DFT results

PBEsol predicts that RbScS2 in P63/mmc, No. 194 (cell parameters taken from CsScS2) has a calculated E_g of 1.65 eV.